Simulation summary

At the HSE03 level, a neutral vacancy on the Pd sublattice in Ba4PdSeI2 [#10] (32-atom cell) shows a DOS within ~0.4 eV of EF of 0.682 states/eV per atom.
At the optB88-vdW level, a neutral Rh antisite on the Co site in ScRhCoSi2 [#119] (25-atom cell) shows a DOS within ~0.4 eV of EF of 0.490 states/eV per atom.
According to HSE, Ge substituting for Al in Ca5Ag2Al [Fmmm] (1 in 4) has a DOS within ~0.4 eV of EF of 0.535 states/eV per atom.
According to GGA-PBEsol, Cd substituting for Ga in MnAu2Ga [#225] (1 in 8) has a DOS within ~0.4 eV of EF of 0.415 states/eV per atom, a spin polarization near EF of -21.29 %, a total magnetization of the cell of 31.52 μB and a largest local spin magnetic moment μ_spin of 3.886 μB.
According to r²SCAN, Zr substituting for Al in WAl12 [#204] (1 in 24) has a DOS within ~0.4 eV of EF of 0.358 states/eV per atom.
According to r²SCAN, Ta substituting for Ti (site 3 of 3) in Ti3VAl2C2 [#164] (5.56% Ta) has a DOS within ~0.4 eV of EF of 0.426 states/eV per atom.
According to GGA-PBEsol, Be substituting for Fe (next to 4 Al and 4 Fe) in Fe3Al [Fm-3m] (1 in 24) has a DOS within ~0.4 eV of EF of 0.949 states/eV per atom, a spin polarization near EF of -19.54 %, a total magnetization of the cell of 43.31 μB and a largest local spin magnetic moment μ_spin of 2.353 μB.
At the GGA-PBEsol level, a neutral vacancy on the Al sublattice (next to 3 Ni and 3 Pt) in Pt2NiCuAl6 [#156] (30-atom cell) shows a DOS within ~0.4 eV of EF of 0.264 states/eV per atom.
At the r2SCAN+SOC level, Ga substituting for Sn in Nb6FeSn2 [#157] (1 in 6) shows a DOS within ~0.4 eV of EF of 0.693 states/eV per atom.
According to r²SCAN, SrCa2Ga9 [#166] has a DOS within ~0.4 eV of EF of 0.399 states/eV per atom and a maximum zone-centre phonon frequency ω_max of the modelled cell of 208.3 cm^-1.
According to rev-vdW-DF2, Si substituting for Te (6-fold site) in Bi2Te3-type In2Te3 [R-3m] (1 in 21) has a DOS within ~0.4 eV of EF of 0.508 states/eV per atom.
According to HSE, a neutral vacancy on the Ga sublattice (next to 3 Au and 7 Cu) in Au3Cu7Ga4 [#2] (28-atom cell) has a DOS within ~0.4 eV of EF of 0.247 states/eV per atom.
According to GGA-PBEsol, Cu substituting for Pt in PtSbTe [#198] (1 in 8) has a DOS within ~0.4 eV of EF of 0.416 states/eV per atom.
At the TM level, Hf5Ti2C3N4 [#160] (remark: doubtful: the average over energy may be far from the value at the Fermi level itself, and can even change the other way) shows a DOS within ~0.4 eV of EF of 0.275 states/eV per atom.
According to GGA-PBEsol, a neutral vacancy on the As sublattice in InB3P2As2 [#38] (72-atom cell) has a DOS within ~0.4 eV of EF of 0.146 states/eV per atom.
At the HSE level, Hf5Zr3C8 [#156] shows a DOS within ~0.4 eV of EF of 0.157 states/eV per atom.